Calculated properties

Calculations on Al0.3125Ga0.6875As/ZnSe on GaAs(110) with HSE06 + spin-orbit coupling (remark: this method failed a lab check: barrier for electrons) yield an electron barrier from the first layer into the second of -0.226 eV.

Calculations on Cu (110) [Fm-3m] on a Re (10-11) [P6_3/mmc] substrate, coincidence cell 3 with r2SCAN+rVV10 yield a work of separation of 3.99 J/m², a shortest distance across of 2.41 Å and a contact potential of -0.651 eV.

With HSE06 + spin-orbit coupling, we obtain for a Si0.1875Ge0.75Sn0.0625/Si heterostructure, coherently strained to (110)-oriented Si an electron barrier from the first layer into the second of 0.0618 eV and a computed second layer's gap of 1.12 eV.

Calculations on Im-3m W(110) on P-4m2 AlInP2(112) [zincblende (110)] with r2SCAN+rVV10 yield a shortest distance across of 2.41 Å and an interface dipole of -0.109 eV.

Calculations on La (0001) [P6_3/mmc] on a RbO (011) [Immm] substrate with r2SCAN+rVV10 (remark: this method failed a lab check: work of separation) yield a work of separation of 0.403 J/m².

Calculations on ZrGe2 (010) [Cmcm]/SrS (100) [Fm-3m] with r2SCAN+rVV10 with HSE06 band edges (remark: this method failed a lab check: a barrier's change between two metals on one substrate) yield an electron barrier of 0.391 eV and a hole barrier of 3.03 eV.

Calculations on NdMg2 (110) [Fd-3m]/Li3P (10-11) [P6_3/mmc] with r2SCAN+rVV10 with HSE06 band edges (remark: this method failed a lab check: a barrier's change between two metals on one substrate; 4f levels left out) yield an electron barrier of -0.140 eV and a hole barrier of 1.42 eV.

Calculations on Sn2Nb2O7 (C2/m, monoclinic) with DFT-r2SCAN yield a net moment of 0.0 μB/atom.

With dielectric-dependent PBE0, we obtain for amorphous HfSiO4 on GaN (remark: a learned potential made the glass) a computed insulator gap of 7.56 eV.

With DFT-r2SCAN, we obtain for a Ru3Pt gate on a-HfSiO4 (remark: a learned potential made the glass; this method failed a lab check: effective work function on HfO₂) an effective work function of 4.82 eV.

Calculations on LaOBr (001) [P4/nmm] on a LaSF (001) [P4/nmm] substrate with r2SCAN+rVV10 yield a work of separation of 0.666 J/m², a shortest distance across of 3.13 Å and an interface dipole of -0.0983 eV.

With DFT-r2SCAN, we obtain for BeZnGa4SnGeP8 (P-42m, tetragonal) a volume of 20 Å³/atom.